crystal, space group, case, theory, remark, result
Ti2AlC, P63/mmc, "MAX-phase structure, in shear on (0001) along [1-100], other stresses relaxed", r2SCAN, -, relative volume change at 1.4% shear strain 0.0 %; relative volume change at 3.5% shear strain 0.1 %; relative volume change at 7% shear strain 0.4 %; relative volume change at 8.8% shear strain 0.6 %; relative volume change at 10.5% shear strain 0.8 %; relative volume change at 11.5% shear strain 1.0 %
cubic aluminum arsenide (AlAs), "F4̄3m, no. 216", "in compression along [100], other stresses relaxed", r2SCAN, -, change in volume when compressed to 0.8% strain -0.3 %; change in volume when compressed to 2% strain -0.7 %; change in volume when compressed to 4% strain -1.4 %; change in volume when compressed to 6% strain -2.0 %; change in volume when compressed to 8% strain -2.6 %; change in volume when compressed to 10% strain -3.3 %
germanium (Ge), "Fd3̄m, no. 227", "ordered Si-for-Ge substitution (1 per 16 Ge sites), neutral Ge15Si cell of symmetry F-43m, in shear on (111) along [11-2], other stresses relaxed", r2SCAN, -, relative volume change at 21% shear strain -0.8 %; relative volume change at 24.5% shear strain -1.2 %; relative volume change at 28% shear strain -1.7 %; relative volume change at 31.5% shear strain -2.3 %; relative volume change at 35% shear strain -2.9 %
cubic cobalt monosilicide (CoSi), "P2₁3, no. 198", "B20 structure, in tension along [100], other stresses relaxed", r2SCAN, -, volume strain εV in tension at ε = 30% 16.3 %
hexagonal cobalt (Co), "P6₃/mmc, no. 194", "in tension along [10-11], other stresses relaxed", PBEsol, -, volume strain εV in tension at ε = 1% 0.4 %; volume strain εV in tension at ε = 2.5% 1.1 %; volume strain εV in tension at ε = 5% 2.2 %; volume strain εV in tension at ε = 6.2% 2.8 %; volume strain εV in tension at ε = 7.5% 3.3 %; volume strain εV in tension at ε = 8.1% 3.5 %
Ru, P63/mmc, "ordered alloy with S on 1 of 16 Ru sites, neutral Ru15S cell of symmetry Pm, in tension along [0001], other stresses relaxed", r2SCAN, "the cell distorts with no load, and only one orientation of that was followed", volume strain εV in tension at ε = 1% 0.5 %; volume strain εV in tension at ε = 2.5% 1.3 %; volume strain εV in tension at ε = 5% 2.7 %; volume strain εV in tension at ε = 7.5% 4.3 %; volume strain εV in tension at ε = 8.8% 4.9 %; volume strain εV in tension at ε = 9.4% 5.1 %
Sn, I41/amd, "white-tin-type structure, in shear on (010) along [100], other stresses relaxed", r2SCAN, -, relative volume change at 15.8% shear strain 0.4 %; relative volume change at 16.2% shear strain 0.4 %; relative volume change at 16.6% shear strain 0.3 %; relative volume change at 17.5% shear strain 0.4 %